HSE06 run on Al3In4Sb7 (space group R3m), +3% biaxial strain in the (0001) plane finished: calculated band gap Eg = 0.55 eV
r²SCAN run on IrAl2 (space group Fm-3m), +2% uniaxial strain along [111], other dimensions held finished: nearest-neighbor distance averaged over all atoms = 2.545 angstrom, smallest first-neighbour distance of aluminum = 2.545 angstrom, d_max from Al to its first coordination shell = 2.566 angstrom
PET-MAD-S 1.6 (machine-learned potential) run on Al8Pt6Si (space group R-3) finished: elastic tensor component C44 = 78.28 GPa, Voigt-Reuss-Hill Poisson ratio ν_VRH = 0.281, isotropic aggregate VP = 4.989 km/s, polycrystalline transverse sound velocity = 2.751 km/s, Debye temperature derived from elastic moduli = 363.1 K
r2SCAN+rVV10 run on Y4Sb3S (space group Pmm2) finished: DOS near EF (about ±0.2 eV) = 0.338 states/eV per atom
r²SCAN run on ZnMnCa2O2SeS (space group P3m1) finished: average electron effective mass = 4.26 mₑ
PET-MAD-S 1.6 (machine-learned potential) run on InZnScY (space group P4/nmm) finished: energy relative to the F-43m ordering = -16.55 meV/atom
BEEF-vdW run on InIr2Y (space group P6_3/mmc), on the lattice of YNi2In finished: DOS near EF (about ±0.2 eV) = 1.166 states/eV per atom
r²SCAN run on VRuLaSi2 (space group I-4m2) finished: V/N = 18.1 Å³/atom
vdW-DF-cx run on sodium trichloride (space group R-3m), +0.5% uniaxial strain along [1-100] finished: V/N = 29.5 Å³/atom
r²SCAN run on LuFeNS (space group P4/mmm) (remark: not the ground state) finished: elastic tensor component C13 = 58.07 GPa, elastic tensor component C33 = 197.3 GPa, highest spin magnetic moment among all atomic sites = 3.487 μ_B
r²SCAN run on CdAgSbS4 (space group I-4) finished: K0 = 26 GPa
rev-vdW-DF2 run on Nb3TaN4 (space group C2/c) (remark: doubtful: it includes the strain energy of another functional's geometry) finished: formation enthalpy = -1.32 eV/atom
r²SCAN run on FeRuCu2O8 (space group I-4), on the lattice of FeRuAg2O8 finished: net spin moment = 0.13 μB per atom
r²SCAN run on Y2V2O7 (space group Fd-3m), at 6 GPa finished: V/N = 11.1 Å³/atom
HSE06 run on Lu4InGaN2 (space group P-6m2) finished: elastic tensor component C33 = 200.5 GPa, elastic tensor component C44 = 70.01 GPa, Voigt-Reuss-Hill Poisson ratio ν_VRH = 0.221, isotropic aggregate VP = 4.434 km/s, polycrystalline transverse sound velocity = 2.655 km/s, Debye temperature derived from elastic moduli = 328.1 K
WC run on Ni2CuSn3 (space group R-3c), on the lattice of Sn3CuAg2 finished: DOS near EF (about ±0.4 eV) = 0.646 states/eV per atom
HSE06 run on hexagonal gallium phosphide finished: average electron effective mass = 0.19 mₑ [experimental value: GaP (F-43m): electron mass = 0.25 m_e (n-type, cyclotron mass, B along [100], pulsed-field cyclotron resonance)]
LDA run on PtTiVSe6 (space group P3m1) finished: DOS near EF (about ±0.2 eV) = 0.430 states/eV per atom, degree of spin polarisation around EF = 39.32 %, highest spin magnetic moment among all atomic sites = 1.138 μ_B
rigid-ion Morse (force field) run on Zn4MgO5 (space group Immm), +1% biaxial strain in the (001) plane finished: V/N = 9.3 Å³/atom
PBEsol0 run on In2ZnGeAs4 (space group I-42m) finished: V/N = 24.6 Å³/atom
HSE06 run on SiGeS4 (space group I-4), -3% biaxial strain in the (100) plane finished: average electron effective mass = 0.91 mₑ
GGA-PBEsol run on HfPtSSe3 (space group Cm) finished: calculated band gap Eg = 0.52 eV
GGA-PBEsol run on Al3Pd7 (space group C2/m), -2.4% biaxial strain in the (010) plane finished: V/N = 13.9 Å³/atom
r²SCAN run on PtCoY2 (space group P4/mmm) finished: mass density = 8.796 g cm⁻³, nearest-neighbor distance averaged over all atoms = 2.974 angstrom, lattice constant a = 3.463 angstrom, unit-cell parameter c = 6.799 angstrom, mean Pt-site bond distance (CN = 8) = 2.995 angstrom